First-principles data

Calculations on Cu2CdSnSSe3 (Cm) (+2% uniaxial strain along [010]) with MACE-MPA-0 (machine-learned potential) yield a V/N of 24.6 Å3/atom.
With PET-OMat-S (machine-learned potential), we obtain for stannite Cu2MnSnS4 (I-42m) (+1.5% biaxial strain in the (110) plane) a V/N of 20.9 Å3/atom.